gas-phase dissociative electron attachment e⁻ + SnH2Ph → SnH2 + Ph⁻ / B2GP-PLYP-D3(BJ)//ωB97X-D3(BJ) (remark: not checked against measurements) / thermochemical threshold energy at 0 K 1.17 eV
aqueous cleavage of the Al-O bond of Al(OH)2(H2O)-OSi(OH)3 (a cluster model of a silicate of Al) by acetic acid, 1 M etchant, 3 more waters treated explicitly, bond from the metal to the incoming group forms first / PBE0-D3(BJ)/SMD//B3LYP-D4 (remark: this method missed its lab check; includes the metal's uptake of water; the metal may hold too few waters; forms with a further bridge, which can be much lower, were left out) / Gibbs energy of the reactant complex relative to the separated reactants (25 °C) -24.8 kJ/mol / Gibbs energy of the first transition state relative to the separated reactants (Al-O forms, 25 °C) -11.7 kJ/mol / Gibbs energy of the first intermediate relative to the separated reactants (with the bond whole and a new group other than water on the metal, 25 °C) -22.1 kJ/mol / Gibbs energy of the second transition state relative to the separated reactants (H transfer, 25 °C) -6.9 kJ/mol / Gibbs energy of the second intermediate relative to the separated reactants (with the bond whole and a new group other than water on the metal, 25 °C) -5.8 kJ/mol / Gibbs energy of the third transition state relative to the separated reactants (Al-O breaks, 25 °C) 11.4 kJ/mol
hexagonal GeO$_{2}$, Y incorporated on the Ge sublattice / r2SCAN with HSE06 band edges (remark: this method missed its lab check) / highest stable charge 3 e / lowest stable charge -1 e
Si(100)-(2×1) surface made up of H–Si–Si–NH$_{2}$ dimers with all NH$_{2}$ groups on one side of the row, band of the Hf-Cl stretch of Cl bonded to Hf (mixed with the motion of the slab's own bonds; the higher in wavenumber of 2 such; one mode per cell) at the reacting site after the step N-H* + HfCl4 → N-HfCl3* + HCl, A$_{cell}$ = 1.2 nm² / r2SCAN+rVV10 (remark: the product may have lower forms) / mean length of the stretching bonds 2.326 Å / Cartesian force constant between the bond's two atoms (along the bond) 14.6 eV/Å²